Computed values

Ca1 O4 Tm2 (#62) by HSE06 => optical dielectric constant 3.68, wavenumber of the lowest optical phonon at the Γ point 37 cm⁻¹, maximum phonon frequency ω<sub>max</sub> at Γ (with NAC) 674 cm⁻¹, average frequency ω<sub>avg</sub> of the polar lattice vibrations 60 cm⁻¹
Ga1 N3 O1 Sr4 (#61) by r2SCAN => optical dielectric constant 5.21, wavenumber of the lowest optical phonon at the Γ point 24 cm⁻¹, maximum phonon frequency ω<sub>max</sub> at Γ (with NAC) 707 cm⁻¹, average frequency ω<sub>avg</sub> of the polar lattice vibrations 103 cm⁻¹
PtS (P42/mmc) by r2SCAN => optical dielectric constant 12.81, lowest optic-mode frequency ω<sub>opt</sub>,min 109 cm⁻¹, maximum phonon frequency ω<sub>max</sub> at Γ (with NAC) 474 cm⁻¹, largest principal refractive index 4.05, mean Born dynamical charge on Pt -0.56 e
CuScS2 (P3m1) by r²SCANh => optical dielectric constant 8.13, wavenumber of the lowest optical phonon at the Γ point 98 cm⁻¹, maximum phonon frequency ω<sub>max</sub> at Γ (with NAC) 403 cm⁻¹
orthorhombic zinc silicon nitride by HSE06 => optical dielectric constant 4.61, wavenumber of the lowest optical phonon at the Γ point 147 cm⁻¹, maximum phonon frequency ω<sub>max</sub> at Γ (with NAC) 1035 cm⁻¹
Be1 O2 Zn1 (#33) by r²SCANh => optical dielectric constant 3.40, wavenumber of the lowest optical phonon at the Γ point 130 cm⁻¹, maximum phonon frequency ω<sub>max</sub> at Γ (with NAC) 931 cm⁻¹
ferroelectric strontium bismuth niobate by HSEsol => optical dielectric constant 5.14, wavenumber of the lowest optical phonon at the Γ point 41 cm⁻¹, maximum phonon frequency ω<sub>max</sub> at Γ (with NAC) 922 cm⁻¹
Ba6ThO8 (Fm-3m) by r2SCAN => optical dielectric constant 3.57, wavenumber of the lowest optical phonon at the Γ point 25 cm⁻¹, maximum phonon frequency ω<sub>max</sub> at Γ (with NAC) 530 cm⁻¹
SmB3O6 (C2/c) by HSE06 => optical dielectric constant 3.03, wavenumber of the lowest optical phonon at the Γ point 95 cm⁻¹, maximum phonon frequency ω<sub>max</sub> at Γ (with NAC) 1590 cm⁻¹
Mn1 Mo1 O6 Te1 (#18) by HSE06, on the structure from r²SCAN+U+rVV10 => optical dielectric constant 4.33
Ca2 Li3 O6 Sb1 (#12) by r²SCAN0 => optical dielectric constant 2.98, wavenumber of the lowest optical phonon at the Γ point -14 cm⁻¹, maximum phonon frequency ω<sub>max</sub> at Γ (with NAC) 703 cm⁻¹
Ga2 Si1 Te1 (#122) by r²SCANh => optical dielectric constant 11.42, wavenumber of the lowest optical phonon at the Γ point 66 cm⁻¹, maximum phonon frequency ω<sub>max</sub> at Γ (with NAC) 418 cm⁻¹
As4 Ga4 S1 Zn1 (#160) by r2SCAN => optical dielectric constant 10.08, wavenumber of the lowest optical phonon at the Γ point 45 cm⁻¹, maximum phonon frequency ω<sub>max</sub> at Γ (with NAC) 360 cm⁻¹, polar coupling factor 1/ε(∞) − 1/ε(0) 0.0200
Lu1 O2 Rb1 (#166) by HSE06 => optical dielectric constant 3.36, wavenumber of the lowest optical phonon at the Γ point 68 cm⁻¹, maximum phonon frequency ω<sub>max</sub> at Γ (with NAC) 504 cm⁻¹
Al2 Hf1 O5 (#63) by PBE0 => optical dielectric constant 3.22, wavenumber of the lowest optical phonon at the Γ point -39 cm⁻¹, maximum phonon frequency ω<sub>max</sub> at Γ (with NAC) 939 cm⁻¹
Dy2 Mg1 O6 Ti1 (#14) by r2SCAN => optical dielectric constant 4.49
Ag1 Dy1 Se2 (#109) by r²SCANh => optical dielectric constant 7.41, wavenumber of the lowest optical phonon at the Γ point -18 cm⁻¹, maximum phonon frequency ω<sub>max</sub> at Γ (with NAC) 220 cm⁻¹
beta-gallium oxide by r²SCANh => optical dielectric constant 3.61, wavenumber of the lowest optical phonon at the Γ point 113 cm⁻¹, maximum phonon frequency ω<sub>max</sub> at Γ (with NAC) 807 cm⁻¹ [experiment: electronic permittivity 3.57 (β)]
α-alumina by r²SCANh => optical dielectric constant 3.00, wavenumber of the lowest optical phonon at the Γ point 311 cm⁻¹, maximum phonon frequency ω<sub>max</sub> at Γ (with NAC) 918 cm⁻¹ [experiment: electronic permittivity 3.1 (single crystal, 300 K)]
BaY<sub>2</sub>O<sub>4</sub> (barium yttrium oxide) (#62) by r2SCAN => optical dielectric constant 4.00, wavenumber of the lowest optical phonon at the Γ point 56 cm⁻¹, maximum phonon frequency ω<sub>max</sub> at Γ (with NAC) 583 cm⁻¹, average frequency ω<sub>avg</sub> of the polar lattice vibrations 206 cm⁻¹
ordered Mg<sub>0.5</sub>Cd<sub>0.5</sub>Se (#115) by r2SCAN => optical dielectric constant 5.18
beta-aluminum titanate (#63) by r2SCAN => optical dielectric constant 3.85, wavenumber of the lowest optical phonon at the Γ point 167 cm⁻¹, maximum phonon frequency ω<sub>max</sub> at Γ (with NAC) 957 cm⁻¹
As2 Ba2 Ge1 (#14) by r2SCAN => optical dielectric constant 9.98, wavenumber of the lowest optical phonon at the Γ point 52 cm⁻¹, maximum phonon frequency ω<sub>max</sub> at Γ (with NAC) 279 cm⁻¹, largest principal static dielectric constant 19.37
zinc-blende magnesium selenide by r²SCANh => optical dielectric constant 4.15, wavenumber of the lowest optical phonon at the Γ point 273 cm⁻¹, maximum phonon frequency ω<sub>max</sub> at Γ (with NAC) 344 cm⁻¹ [experiment: MgSe (rock-salt, Fm-3m): electronic permittivity 5.95]
B3 Bi2 K3 O9 (#14) by r²SCANh => optical dielectric constant 2.99, wavenumber of the lowest optical phonon at the Γ point 29 cm⁻¹, maximum phonon frequency ω<sub>max</sub> at Γ (with NAC) 1369 cm⁻¹
O32 V1 Zr15 (#1) by HSE06, on the structure from r²SCAN => optical dielectric constant 4.60
Cu<sub>3</sub>PS<sub>4</sub> (copper thiophosphate) (#31) by r2SCAN => optical dielectric constant 8.63, wavenumber of the lowest optical phonon at the Γ point 68 cm⁻¹, maximum phonon frequency ω<sub>max</sub> at Γ (with NAC) 509 cm⁻¹, average frequency ω<sub>avg</sub> of the polar lattice vibrations 289 cm⁻¹
Mg<sub>3</sub>V<sub>2</sub>O<sub>8</sub> (magnesium orthovanadate) (#64) by r²SCAN0 => optical dielectric constant 3.30, wavenumber of the lowest optical phonon at the Γ point 149 cm⁻¹, maximum phonon frequency ω<sub>max</sub> at Γ (with NAC) 1009 cm⁻¹
Ba4 O10 Ti3 (#139) by r2SCAN => optical dielectric constant 5.36, wavenumber of the lowest optical phonon at the Γ point -204 cm⁻¹, maximum phonon frequency ω<sub>max</sub> at Γ (with NAC) 652 cm⁻¹
Rb2SbF5 (Cmcm) by HSE06 => optical dielectric constant 2.18, wavenumber of the lowest optical phonon at the Γ point -15 cm⁻¹, maximum phonon frequency ω<sub>max</sub> at Γ (with NAC) 562 cm⁻¹
CaTeO<sub>4</sub> (calcium tellurate) (#60) by r²SCANh => optical dielectric constant 3.13, wavenumber of the lowest optical phonon at the Γ point 62 cm⁻¹, maximum phonon frequency ω<sub>max</sub> at Γ (with NAC) 823 cm⁻¹
Bi<sub>2</sub>O<sub>3</sub> (bismuth oxide) (#114) by r²SCANh => optical dielectric constant 5.36, wavenumber of the lowest optical phonon at the Γ point 31 cm⁻¹, maximum phonon frequency ω<sub>max</sub> at Γ (with NAC) 669 cm⁻¹